Calculated properties

formula & symmetry & functional & remark & lowest Γ-point phonon frequency excluding acoustic modes (imaginary reported as negative) [cm⁻¹] \\
\hline
W3MoN4 & Pmn21 & PET-OMat-S (machine-learned potential) & - & 80.81 \\
orthorhombic CdSn$_2$S$_3$ & Imm2, no. 44 & r2SCAN+rVV10 & - & 43.70 \\
Ba2CdSb2 & Cmc21 & DFT (PBEsol) & - & 47.25 \\
CdZn2SeTe2 & I-4m2 & PET-OMat-S (machine-learned potential) & - & 44.62 \\
tetragonal Ti$_4$NbGe$_3$ & I4/mcm, no. 140 & DFT (PBEsol) & - & 107.5 \\
monoclinic ordered Ga$_{0.5}$Al$_{1.5}$NP & Cm, no. 8 & DFT (PBEsol) & - & 87.65 \\
Tl5BiTe4 & C2/m & DFT (PBEsol) & - & 21.33 \\
orthorhombic Hf$_3$Pt$_2$PdZnIn$_2$ & Amm2, no. 38 & DFT (PBEsol) & - & 77.72 \\
BaMnFeAs2 & I-4m2 & PET-OMat-S (machine-learned potential) & doubtful: it relaxed to a cell whose proportions differ from the given one's by over 8% & 89.61 \\
cubic NaCaCoH$_6$ & F-43m, no. 216 & SevenNet-0 (machine-learned potential) & - & -214.2 \\
cubic Cr$_2$Al$_3$ & P4$_1$32, no. 213 & SevenNet-0 (machine-learned potential) & - & -125.1 \\
Pt6Ni5Zn & Immm & PET-OMat-S (machine-learned potential) & - & 76.60 \\
monoclinic SrBiF$_5$ & C2/c, no. 15 & SevenNet-l3i5 (machine-learned potential) & - & -29.59 \\
tetragonal Ti$_4$CuGa$_5$ & P4/m, no. 83 & PET-OMAD-S (machine-learned potential) & - & 85.41 \\
PtAuAgZn & P4mm & DFT (PBEsol) & - & 63.00 \\
monoclinic Li$_2$HgHF$_6$ & C2/m, no. 12 & PET-MAD-S 1.6 (machine-learned potential) & - & 112.2 \\